Computed values

Compound  System  Method  Remark  Result
a-HfO₂ (6.7 OH/nm²)  reaction C8H17S* + H* → OctSH at a full inhibitor layer of 1-octanethiol (bound by OctSH + OH* → C8H17S* + H2O; 4.2 per nm²), 1.19 nm² cell  transition-state theory on rev-vdW-DF2//r²SCAN+rVV10  r2SCAN+rVV10 missed its lab check on layers' densities and losses; one patch of a glass that a learned potential made; the loss may only thin the layer  log10 of the site-normalised net rate (s⁻¹) at 150 °C, parallel reactions not considered 4.5; log10 of the site-normalised net rate (s⁻¹) at 250 °C, parallel reactions not considered 7.5; log10 of the site-normalised net rate (s⁻¹) at 350 °C, parallel reactions not considered 9.2; log10 of the site-normalised net rate (s⁻¹) at 450 °C, parallel reactions not considered 10.0
a-Al₂O₃ (7.2 OH/nm²)  reaction [C8H17O3P]H* + MoO2Cl2 → [C8H17O3P]MoO2Cl* + HCl at a full inhibitor layer of octylphosphonic acid (bound by OctPO3H2 → OctPO3H2*; 4.5 per nm²), 1.11 nm² cell, gas at 10 Pa  transition-state theory on optB88-vdW//r²SCAN+rVV10  not checked against measurements; a chelated product may be lower; from a constrained structure, not a true saddle; one patch of a glass that a learned potential made; the constraint may raise the top; the products lie above the transition state; the reference layer relaxed to a lower form; the slab has a lower form; with estimated vibrations  log10 of the site-normalised net rate (s⁻¹) at 250 °C, parallel reactions not considered -10.9; log10 of the site-normalised net rate (s⁻¹) at 400 °C, parallel reactions not considered -8.5; log10 of the site-normalised net rate (s⁻¹) at 550 °C, parallel reactions not considered -6.9
0.25 ML O(hcp)/Ru(0001) in the (2×2) phase  reaction [C6H6N]H* + Ru(EtCp)2 → [C6H6N]Ru(EtCp)* + EtCpH (Ru(EtCp)2 = bis(ethylcyclopentadienyl)ruthenium) at a full inhibitor layer of aniline (bound by aniline → C6H6N* + ½ H2; 4.0 per nm²), 1.76 nm² cell, gas at 10 Pa  transition-state theory on r²SCAN+rVV10  not checked against measurements; from a constrained structure, not a true saddle; the final products' energy is unknown; with estimated vibrations  log10 of the site-normalised net rate (s⁻¹) at 150 °C, parallel reactions not considered -55.6; log10 of the site-normalised net rate (s⁻¹) at 250 °C, parallel reactions not considered -45.1; log10 of the site-normalised net rate (s⁻¹) at 350 °C, parallel reactions not considered -37.9
clean Cu(111)  reaction Hf(NMe2)4 → C8H23HfN4* + H* (by C-H scission; Hf(NMe2)4 = tetrakis(dimethylamido)hafnium) at a full inhibitor layer of butanoic acid (bound by nPrCOOH → C4H7O2* + ½ H2; 6.1 per nm²), 1.48 nm² cell, gas at 10 Pa  transition-state theory on optB88-vdW//r²SCAN+rVV10  not checked against measurements; a surface atom is drawn up, over an unknown barrier; from a constrained structure, not a true saddle; the final products' energy is unknown; with estimated vibrations  log10 of the site-normalised net rate (s⁻¹) at 150 °C, parallel reactions not considered -39.9; log10 of the site-normalised net rate (s⁻¹) at 250 °C, parallel reactions not considered -33.3; log10 of the site-normalised net rate (s⁻¹) at 350 °C, parallel reactions not considered -28.8
clean W(110)  reaction Hf(NMe2)4 → C8H23HfN4* + H* (by C-H scission; Hf(NMe2)4 = tetrakis(dimethylamido)hafnium) at a full inhibitor layer of imidazole (bound by imidazole → C3H3N2* + ½ H2; 6.1 per nm²), 1.48 nm² cell, gas at 10 Pa  transition-state theory on r²SCAN+rVV10  not checked against measurements; from a constrained structure, not a true saddle; the final products' energy is unknown; the inhibitors move aside, over an unknown barrier; with estimated vibrations  log10 of the site-normalised net rate (s⁻¹) at 150 °C, parallel reactions not considered -35.0; log10 of the site-normalised net rate (s⁻¹) at 250 °C, parallel reactions not considered -29.6; log10 of the site-normalised net rate (s⁻¹) at 350 °C, parallel reactions not considered -25.9
methylated amorphous SiO₂ as a model for SiOCH, with 2.8 Si–CH₃ nm⁻² and 1.4 OH nm⁻²  reaction O-H* + Cu(hfac)2 → O-Cu(hfac)* + Hhfac (Cu(hfac)2 = bis(hexafluoroacetylacetonato)copper) at a full inhibitor layer of (dimethylamino)trimethylsilane (bound by SiMe3(NMe2) + H* → SiC3H9* + C2H7N; 0.7 per nm²), 1.45 nm² cell, gas at 10 Pa  transition-state theory on optB88-vdW//r²SCAN+rVV10  not checked against measurements; crowded by its periodic images; no saddle was found; one patch of a glass that a learned potential made; the products lie above the transition state; the slab may have a lower form; with estimated vibrations  log10 of the site-normalised net rate (s⁻¹) at 150 °C, parallel reactions not considered -8.7; log10 of the site-normalised net rate (s⁻¹) at 250 °C, parallel reactions not considered -6.0; log10 of the site-normalised net rate (s⁻¹) at 350 °C, parallel reactions not considered -4.6
wurtzite-structure (B4) CoO(0001) with 5.7 bridging OH per nm², standing in for the native oxide of cobalt  reaction Ru(acac)2(CO)2 → Ru(acac)(CO)2* + acac* (Ru(acac)2(CO)2 = bis(acetylacetonato)dicarbonylruthenium), 1.40 nm² cell, gas at 10 Pa  transition-state theory on optB88-vdW//r²SCAN+rVV10  r2SCAN+rVV10 missed its lab check on sticking probabilities; a lower path may exist; a lower, reacted state exists; the product can fall back, so it assumes a further step that takes 1 s; this method nearly closes the oxide's gap  log10 of the site-normalised net rate (s⁻¹) at 150 °C, parallel reactions not considered -5.2; log10 of the site-normalised net rate (s⁻¹) at 250 °C, parallel reactions not considered -4.9; log10 of the site-normalised net rate (s⁻¹) at 350 °C, parallel reactions not considered -5.6; log10 of the site-normalised net rate (s⁻¹) at 450 °C, parallel reactions not considered -7.0
amorphous MoO₃ with an OH density of 4.1 nm⁻², as a model of native Mo oxide  reaction O-H* + Mo(PhEt)2 → O-Mo(PhEt)(PhEt·H)* (Mo(PhEt)2 = bis(ethylbenzene)molybdenum), 1.46 nm² cell, gas at 10 Pa  transition-state theory on HSE06-D3(BJ)//r²SCAN+rVV10  r2SCAN+rVV10 missed its lab check on sticking probabilities; a higher saddle may lie on the way; a lower path may exist; one patch of a glass that a learned potential made; other bonds change too; the product can fall back, so it assumes a further step that takes 1 s; with estimated vibrations  log10 of the site-normalised net rate (s⁻¹) at 150 °C, parallel reactions not considered -12.6; log10 of the site-normalised net rate (s⁻¹) at 250 °C, parallel reactions not considered -10.3; log10 of the site-normalised net rate (s⁻¹) at 350 °C, parallel reactions not considered -8.7; log10 of the site-normalised net rate (s⁻¹) at 450 °C, parallel reactions not considered -7.6
bare Mo(110)  reaction [C5H14NSi]* + InCp → C5H5* + [C5H14NSi]In* (InCp = (cyclopentadienyl)indium) at a full inhibitor layer of (dimethylamino)trimethylsilane (bound by SiMe3(NMe2) → SiC5H14N* + ½ H2; 2.0 per nm²), 1.54 nm² cell, gas at 10 Pa  transition-state theory on rev-vdW-DF2//r²SCAN+rVV10  not checked against measurements; from a constrained structure, not a true saddle; the final products' energy is unknown; with estimated vibrations  log10 of the site-normalised net rate (s⁻¹) at 150 °C, parallel reactions not considered -6.9; log10 of the site-normalised net rate (s⁻¹) at 250 °C, parallel reactions not considered -5.7; log10 of the site-normalised net rate (s⁻¹) at 350 °C, parallel reactions not considered -4.8
clean (100) surface of TiN  reaction Mo(CO)6 → Mo(CO)5* + CO* at a full inhibitor layer of hexafluoroacetylacetone (enol) (bound by Hhfac → C5HO2F6* + ½ H2; 2.8 per nm²), less one molecule per cell,, 1.78 nm² cell, gas at 10 Pa  transition-state theory on rev-vdW-DF2//r²SCAN+rVV10  not checked against measurements; its electronic state is in doubt; the product can fall back, so it assumes a further step that takes 1 s; with estimated vibrations  log10 of the site-normalised net rate (s⁻¹) at 150 °C, parallel reactions not considered -23.1; log10 of the site-normalised net rate (s⁻¹) at 250 °C, parallel reactions not considered -21.7; log10 of the site-normalised net rate (s⁻¹) at 350 °C, parallel reactions not considered -20.7
pristine C54-TiSi₂(001)  reaction MoCl5 → MoCl4* + Cl* at a full inhibitor layer of bis(dimethylamino)dimethylsilane (bound by SiMe2(NMe2)2 → SiC4H12N* + C2H6N*; 1.3 per nm²), less one molecule per cell,, 1.57 nm² cell, gas at 10 Pa  transition-state theory on optB88-vdW//r²SCAN+rVV10  not checked against measurements; its electronic state is in doubt; the product can fall back, so it assumes a further step that takes 1 s; the slab has a lower form; with estimated vibrations  log10 of the site-normalised net rate (s⁻¹) at 250 °C, parallel reactions not considered 3.4; log10 of the site-normalised net rate (s⁻¹) at 400 °C, parallel reactions not considered 3.1; log10 of the site-normalised net rate (s⁻¹) at 550 °C, parallel reactions not considered 2.9
clean (110) surface of NiAl  reaction [C4H9S]* + Ru(EtCp)2 → EtCp* + [C4H9S]Ru(EtCp) (Ru(EtCp)2 = bis(ethylcyclopentadienyl)ruthenium) at a full inhibitor layer of butanethiol (bound by BuSH → C4H9S* + ½ H2; 6.5 per nm²), less one molecule per cell,, 0.92 nm² cell, gas at 10 Pa  transition-state theory on optB88-vdW//r²SCAN+rVV10  not checked against measurements; a lower path may exist; an inhibitor lifts off the surface, over an unknown barrier; from a constrained structure, not a true saddle; the final products' energy is unknown; the reference layer relaxed to a lower form; with estimated vibrations  log10 of the site-normalised net rate (s⁻¹) at 150 °C, parallel reactions not considered -62.2; log10 of the site-normalised net rate (s⁻¹) at 250 °C, parallel reactions not considered -50.4; log10 of the site-normalised net rate (s⁻¹) at 350 °C, parallel reactions not considered -42.3
O-MoOF₃*-bearing hydroxylated monoclinic ZrO₂(-111) (4.5 bridging OH per nm²), from O-H* + MoOF₄ → O-MoOF₃* + HF  reaction MoOF3* + H2 → MoHF3(OH)*, 1.33 nm² cell, gas at 10 Pa  transition-state theory on HSE06-D3(BJ)//r²SCAN+rVV10  not checked against measurements; includes a rearrangement of the surface; the product can fall back, so it assumes a further step that takes 1 s; with estimated vibrations  log10 of the site-normalised net rate (s⁻¹) at 150 °C, parallel reactions not considered -13.8; log10 of the site-normalised net rate (s⁻¹) at 250 °C, parallel reactions not considered -12.7; log10 of the site-normalised net rate (s⁻¹) at 350 °C, parallel reactions not considered -12.5; log10 of the site-normalised net rate (s⁻¹) at 450 °C, parallel reactions not considered -12.4
Si(100)-(2×1) with Cl-Si-Si-Cl surface dimers (one Cl per dimer atom)  reaction Cl* + Si3H8 → SiH3* + SiH2(SiH3)Cl, 1.18 nm² cell, gas at 10 Pa  transition-state theory on optB88-vdW//r²SCAN+rVV10  r2SCAN+rVV10 missed its lab check on sticking probabilities; a higher saddle may lie on the way; a lower path may exist; other bonds change too; the saddle covers only part of the step  log10 of the site-normalised net rate (s⁻¹) at 150 °C, parallel reactions not considered -16.3; log10 of the site-normalised net rate (s⁻¹) at 250 °C, parallel reactions not considered -13.5; log10 of the site-normalised net rate (s⁻¹) at 350 °C, parallel reactions not considered -11.6; log10 of the site-normalised net rate (s⁻¹) at 450 °C, parallel reactions not considered -10.2